The (100) surface plane of Ba2Pd2In (Fdd2) was studied in DFT-r2SCAN, where its γ_surf equals 0.61 J m-2.
The (40-1) surface of PbCdI4 (C2/m) was studied in r2SCAN+rVV10, where its γ_surf equals 0.18 J m-2.
The (111) surface of β-MoB (Cmcm) was studied in r2SCAN+rVV10, where its γ_surf equals 2.98 J m-2.
Within r2SCAN+rVV10, the (100) surface plane of CrZrO5 (P4/n) (no spin) is found to have a γ_surf of 0.65 J m-2.
Within DFT-r2SCAN, the (01-11) surface plane of LaCuZnAs2 (P3m1) is found to have a γ_surf of 0.51 J m-2.
The (112) surface plane of Ba2Ir (I4/mcm) was studied in DFT-PBE (remark: perhaps lowered by a distortion), where its γ_surf equals 0.25 J m-2.
The (01-12) surface plane of LiOH (P-3m1) was studied in r2SCAN+rVV10, where its γ_surf equals 0.30 J m-2.
The (10-12) surface of BaAgBi (P63/mmc) was studied in r2SCAN+rVV10, where its γ_surf equals 0.71 J m-2.
The (100) surface plane of Ba2ThC6 (P2_1/c) was studied in r2SCAN+rVV10, where its γ_surf equals 0.52 J m-2.
The (100) surface of rock-salt ZrC (Fm-3m) was studied in r2SCAN+rVV10, where its γ_surf equals 1.97 J m-2. Experimentally, ZrC (Fm-3m) has a mean surface energy of 0.9 J/m².
Within DFT-PBE, the (10-10) surface plane of AlB2-type BaGa2 is found to have a γ_surf of 0.76 J m-2.
Within r2SCAN+rVV10, the (10-13) surface plane of LiRaPt2Al2 (P6_3/mmc) is found to have a γ_surf of 1.07 J m-2.
Within DFT-PBE, the (114) surface plane of Pt2B2N (I4/mmm) is found to have a γ_surf of 1.07 J m-2.
Within DFT-r2SCAN, the (10-12) surface plane of Zr5Sn4 (P6_3/mcm) is found to have a γ_surf of 1.48 J m-2.
Within DFT-r2SCAN, the (041) surface plane of HfSi2 (Cmmm) is found to have a γ_surf of 1.52 J m-2.
The (0001) surface plane of RbKAl2Ge2 (R3m) was studied in DFT-r2SCAN, where its γ_surf equals 0.11 J m-2.